Computed values

gaseous Sn(SiMe3)Cl3, name: trichloro(trimethylsilyl)tin | binary-encounter-Bethe (BEB) theory on G0W0 levels//ωB97X-D3(BJ) (remark: not checked against measurements) | total cross section for ionization by electron impact at 100 eV 25.4 Å² | total cross section for ionization by electron impact at 200 eV 19.3 Å² | total cross section for ionization by electron impact at 500 eV 11.0 Å² | total cross section for ionization by electron impact at 1000 eV 6.54 Å²